formula	space group	system	method	remark	result
WMoSSe3	No. 8	+1.8% shear strain between [010] and [100]	HSE06@PBE	doubtful: the k-points may have missed a band edge, or a crossing of bands	calculated minimum direct band gap 1.790 eV
Ta2NbCN2	No. 6	+1.5% biaxial strain in the (100) plane	PET-OMat-S (machine-learned potential)	-	atomic volume 12.1 A^3/atom
Li3Ag	Fm-3m	-	PET-MAD-S 1.6 (machine-learned potential)	-	atomic volume 16.5 A^3/atom
GaAl2B3N6	No. 8	+1.5% uniaxial strain along [010]	PBE+D3(BJ)	-	effective mass of electrons 0.59 m_0
BaTiSb2	No. 139	-	SevenNet-l3i5 (machine-learned potential)	-	isotropic shear modulus μ (Hill approximation) 16.29 GPa; E_VRH 43.00 GPa; C11 61.54 GPa; C12 30.17 GPa; C13 29.29 GPa; C33 57.70 GPa
ZnMnSeTe	No. 166	spins alternating (0001) planes	LDA	-	atomic volume 19.2 A^3/atom
TlHgCl3	No. 221	-	PBE	-	average DOS within approximately ±0.2 eV of the Fermi level 0.076 states/eV per atom; isotropic shear modulus μ (Hill approximation) 8.66 GPa; E_VRH 23.69 GPa; C11 46.97 GPa; C12 21.35 GPa; C44 6.63 GPa
Rb2GeS3	No. 12	+1% biaxial strain in the (100) plane	PBE	-	strain-induced change in total energy 0.166 meV per atom; average in-plane stress (tensile positive) 0.286 GPa
Y2GeSiO7	Cm	-	r2SCAN	-	effective mass of electrons 0.49 m_0
ZnSnO2	No. 99	-	SevenNet-l3i5+D3(BJ) (machine-learned potential)	without LO-TO splitting	ω_max(Γ) 499 cm⁻¹
hcp Ag	P63/mmc	-1.5% biaxial strain in the (11-20) plane	r2SCAN	-	average DOS within approximately ±0.2 eV of the Fermi level 0.272 states/eV per atom; mean carrier speed at the Fermi energy 13.75 10⁵ m/s
Mo4Se7Te	No. 6	+4.5% biaxial strain in the (001) plane, other dimensions held	r2SCAN+rVV10	-	effective mass of electrons 0.65 m_0